Computed values

AsGa, arsenic antisite on the gallium site paired with a gallium-site vacancy, charge 0, spin 1/2, about C1 symmetry, nucleus: As with 3 Ga at 2.43 to 2.46 Å, with the most spin
functional: r²SCAN on HSE06 geometries
remark: probably depends on the cell's size; rough, as it's sensitive to the k-mesh
⁷⁵As NQCC: 58.7 MHz

clean In0.5Ga0.5As(110) slab, Cl atom (bonded to Hf, and to Ga of the surface) of intact adsorbed HfCl4, adsorbed at an areal density of 0.69/nm²
functional: r²SCAN ΔSCF on r²SCAN+rVV10 geometries
remark: not checked against measurements; the alloy is an ordered stand-in
Cl 2p3/2 core-electron binding energy shift (ΔCEBE) relative to Cl bound to Hf in an isolated HfCl4 molecule: -2.34 eV
Cl 2p3/2 binding-energy shift excluding final-state relaxation, relative to Cl bound to Hf in gaseous HfCl4: -0.32 eV
final-state relaxation contribution to the Cl 2p3/2 chemical shift from chlorine bonded to hafnium in the free HfCl4 molecule: -2.02 eV

shorted capacitor of polar (Pca21) Hf0.5Zr0.5O2 (001) on Ti-ended TiN(111) and under Al(111), 8 cation planes thick, ordered alloy, rock-salt TiN and fcc Al strained to fit the film, abrupt single-domain model, polarization counted from cubic fluorite, polarized away from the top interface
functional: RPBE on r²SCAN+rVV10 geometries
remark: not checked against measurements; the top electrode is strained by up to 6.9%; an electrode reconstructed; the film became distorted at an interface
through-thickness electric field in the film (positive along P, negative against it): -4.9 MV/cm

hydroxylated monoclinic HfO2(001) surface with a bridging OH density of 7.6 nm⁻², reaction O-Hf(C5H5)(NMe2)2* + H2O → O-Hf(C5H5)(NMe2)(OH)* + HNMe2 (co-reactant's ligand exchange; following O-H* + HfCp(NMe2)3 → O-Hf(C5H5)(NMe2)2* + HNMe2; the grafted Hf is bonded to two O and one OH of the surface), 1.06 nm² surface cell
functional: rev-vdW-DF2//r²SCAN+rVV10
remark: r2SCAN+rVV10 missed its lab check on barriers; a higher saddle may lie on the way; the barrier may be largely the molecule's release from another site; the path ends above the lowest product, and the step's own rise may be far lower
energetic span of the reaction path, desorption included (largest rise from any state to a later one): 0.87 eV

InSb (F-43m) with Se on 3.12% of the Sb sites (4.5×10²⁰ cm⁻³), periodic array of neutral dopants, at the undoped r2SCAN+rVV10 lattice, no spin-orbit coupling
functional: LAK on r²SCAN geometries
remark: the same calculation in HSE06 missed its lab check; the Fermi level is uncertain; the sampled k-points may miss some valleys
E_F relative to the VB edge: 1.191 eV
shift of the absorption edge to higher energy: 0.921 eV

inward hopping of N atoms at the stepped (211) facet of Rh, initial state: most stable subsurface site down to 2.15 Å, final state: most stable site 2.15–4.3 Å deep, moving atom: the most weakly adsorbed of 7 N per cell (9.9 nm⁻²), others remain adsorbed
functional: r²SCAN+rVV10 on rescaled rev-vdW-DF2 geometries
remark: not checked against measurements; the slab may have a lower magnetic state; a whole plane shifted sideways, so it may depend on the slab's size
overall ΔE‡ (no ZPE correction): 1.47 eV

amorphous In-Ga oxide (In:Ga = 1:5), Ga atom (bonded to 4 O; 2.74 Å from the defect) at interstitial H (charge -1; as H on metal; nearest metals In at 1.7 Å, Ga at 2.3 Å, Ga at 2.7 Å, Ga at 2.9 Å and Ga at 3.0 Å)
functional: DFT-r2SCAN
remark: such values missed their lab check; a learned potential made the glass; usually not the lowest form at this charge; includes a lasting rearrangement of the glass
⁷¹Ga quadrupolar coupling constant C_Q: 11.7 MHz
EFG asymmetry parameter η: 0.64

OH-terminated amorphous SiO2 (4.1 OH nm⁻²), reaction (O)2ZrCl2* + H2O → (O)2ZrCl(OH)* + HCl (co-reactant's ligand exchange; following O-H* + ZrCl4 → O-ZrCl3* + HCl and then O-H* + O-ZrCl3* → (O)2ZrCl2* + HCl; the grafted Zr is bonded to two O and one OH of the surface), 1.45 nm² supercell
functional: transition-state theory on r²SCAN+rVV10
remark: this method missed its lab check on barriers; one patch of a glass that a learned potential made; the products lie above the transition state
log10 of the number of barrier crossings per second per free site from the gas at 1 Torr and 300 °C: 4.0
log10 of the number of barrier crossings per second per free site from the gas at 1 Torr and 400 °C: 3.7
log10 k for the surface reaction of the adsorbed reactant (k in s⁻¹, 100 °C): 1.6
log10 k for the surface reaction of the adsorbed reactant (k in s⁻¹, 200 °C): 3.7
log10 k for the surface reaction of the adsorbed reactant (k in s⁻¹, 300 °C): 5.1
log10 k for the surface reaction of the adsorbed reactant (k in s⁻¹, 400 °C): 6.1